Within r2SCAN+rVV10, Y4CI5 (C2/m) is found to have an energy width ΔE of the transparent range above the lowest plasmon resonance of 0.00 eV, an energy width of the hyperbolic regime of 0.48 eV, a metric chroma (C*) of 11, a color coordinate L* of 54, an a* of 6 and a color coordinate b* of 10.
CaAl4 (I4/mmm) was studied in DFT-r2SCAN, where its net spin moment equals 0.00 Bohr magnetons per atom.
Hf3HgB4 (Pmmm) was studied in DFT-r2SCAN, where its ρph(300 K) along the most conductive axis equals 16.15 micro-ohm cm, its ratio of the resistivity along the least conductive direction to that along the most conductive equals 1.35, its electrical resistivity due to phonon scattering at 77 K, calculated with Ziman's formula and the r2SCAN functional equals 2.17 micro-ohm cm, its r2SCAN phonon-limited TCR at 300 K equals 0.46 % per K, its electron transport lifetime τtr at 300 K (Drude model, r2SCAN) equals 32.5 fs and its ħω_p (r²SCAN) equals 2.85 eV.
Within DFT-r2SCAN, KIn(CO3)2 (Pbcn) is found to have a net spin moment of 0.00 Bohr magnetons per atom.
CsKV2S6 (P1) was studied in DFT-r2SCAN, where its heat of formation equals -1.14 eV atom⁻¹.
Ni3In2Sb (P-6m2) was studied in DFT-PBEsol, where its ρph(300 K) along the most conductive axis equals 4.67 micro-ohm cm, its ratio of the resistivity along the least conductive direction to that along the most conductive equals 5.23 and its square-wire resistivity ρ (w = 8 nm, T = 300 K) equals 10.0 micro-ohm cm.
Within DFT-HSE06, RbClF2 (R-3m) is found to have a theoretical Eg^dir of 5.57 eV.
Tl2HgSnS4 (I-42m) was studied in DFT-HSE06, where its heat of formation equals -0.38 eV atom⁻¹.
Within DFT-r2SCAN, MgNbN2 (P6_3/mmc) is found to have a V/N of 10.4 Å^3/atom.
C14 SrMg2 (P63/mmc) was studied in phonons alone in r2SCAN, at 300 K, where its electron MFP at 300 K from r²SCAN equals 10.4 nm.
Within Boltzmann equation in PET-MAD, on a structure that the potential relaxed and DFT didn't, BeAs (P21/m) (temperature: 300) is found to have a proportion of lattice thermal conductivity due to interband phonon tunnelling at 300 K (Boltzmann transport, machine-learned interatomic potential) of 0.0 %, a proportion of heat-carrying phonon scattering due to 4-phonon interactions at 300 K (Peierls-Boltzmann equation, machine-learning force field) of 9 % and a cutoff MFP giving half of the total lattice thermal conductivity at 300 K by the BTE with a machine-learned force field of 66.4 nm.
Within DFT-r2SCAN, InGa (P4/mmm) (no spin) is found to have a calculated density of 6.92 g/cm3, a cohesive energy Ec of 2.51 eV atom⁻¹ and a DOS at the Fermi level of 0.395 per eV per atom.
Bi2Ti2SnAs2O12 (R3) was studied in DFT-r2SCAN, where its theoretical Eg^dir equals 2.97 eV.
ZrTi2O6 (I-42d) was studied in HSE06, on the structure from r2SCAN, where its ε∞ (HSE06) equals 5.22.
Sc2Ti2O7 (C2/m) was studied in DFT-HSE06, where its theoretical Eg^dir equals 5.58 eV.
Cs5Au2Cl3 (P2/m) was studied in r2SCAN+rVV10, where its V/N equals 35.2 Å^3/atom.